First-principles data

We ran DFT (PBEsol) on Ga$_{3}$Mg$_{6}$Si$_{2}$Ge [C2] (-2.4% biaxial strain in the (001) plane, other dimensions held) and found that its electronic DOS in a window of about ±0.4 eV centered on the Fermi energy is 0.217 states/eV per atom, its ΔE vs. the undeformed cell is 11.53 meV per atom and its mean biaxial stress (tension positive) is -4.279 GPa.
When HfNbO4 [I41md] is calculated with DFT-LDA, the electronic DOS in a window of about ±0.4 eV centered on the Fermi energy is 0.512 states/eV per atom.
We ran SCAN+rVV10 on Co$_{4}$Zr$_{3}$Ge$_{4}$ [Immm] (-2.4% biaxial strain in the (001) plane) and found that its electronic DOS in a window of about ±0.4 eV centered on the Fermi energy is 0.616 states/eV per atom.
We ran r2SCAN meta-GGA on Zr$_{2}$HfC$_{2}$ [C2/m] and found that its electronic DOS in a window of about ±0.4 eV centered on the Fermi energy is 0.411 states/eV per atom.
When Sr4Pt [P2/m] is calculated with DFT (PBEsol), the electronic DOS in a window of about ±0.4 eV centered on the Fermi energy is 0.770 states/eV per atom.
When Ag3PoF [Pm-3m] is calculated with r2SCAN meta-GGA, the electronic DOS in a window of about ±0.4 eV centered on the Fermi energy is 0.136 states/eV per atom.
We ran DFT (PBEsol) on AgCu$_{3}$K$_{4}$ [Pmm2] and found that its electronic DOS in a window of about ±0.4 eV centered on the Fermi energy is 0.373 states/eV per atom and its highest Γ-point phonon frequency of the simulation cell is 247.7 cm^-1.
We ran DFT-LDA on ZnV$_{3}$Nb$_{2}$ [Amm2] and found that its electronic DOS in a window of about ±0.4 eV centered on the Fermi energy is 1.151 states/eV per atom.
We ran DFT (PBEsol) on MoHfGe [Pnma] (+1% uniaxial strain along [010]) and found that its electronic DOS in a window of about ±0.4 eV centered on the Fermi energy is 0.460 states/eV per atom, its ΔE vs. the undeformed cell is 0.725 meV per atom and its uniaxial stress (tension positive) is 1.405 GPa.
We ran vdW-DF3-opt1 on WCu4 [C2/m] and found that its electronic DOS in a window of about ±0.4 eV centered on the Fermi energy is 0.449 states/eV per atom.
We ran LDA (VWN) on MgZnZr2Bi2 [Imma] and found that its electronic DOS in a window of about ±0.4 eV centered on the Fermi energy is 0.473 states/eV per atom.
When MoW$_{2}$TaSi$_{8}$ [Pmmm] is calculated with r2SCAN+D3(BJ), the electronic DOS in a window of about ±0.4 eV centered on the Fermi energy is 0.197 states/eV per atom.
We ran TASK on Ga7NAs6 [R3m] (on the lattice of Ga7NP6) and found that its electronic DOS in a window of about ±0.4 eV centered on the Fermi energy is 0.026 states/eV per atom.
We ran rMS-RPBEl on SnPb$_{5}$S$_{5}$Te [P3m1] (-3% biaxial strain in the (11-20) plane, other dimensions held) and found that its electronic DOS in a window of about ±0.4 eV centered on the Fermi energy is 0.086 states/eV per atom.
We ran mBEEF on AgAl4Si [I41/amd] and found that its electronic DOS in a window of about ±0.4 eV centered on the Fermi energy is 0.290 states/eV per atom.
When PbGe5SiC [Pmm2] is calculated with HSE06 hybrid DFT, the electronic DOS in a window of about ±0.4 eV centered on the Fermi energy is 0.074 states/eV per atom and the ΔH$_{mix}$ relative to PbGe$_{5}$Si$_{2}$ (Pmm2) and PbGe$_{5}$C$_{2}$ (Pmm2) is 51.54 meV per atom.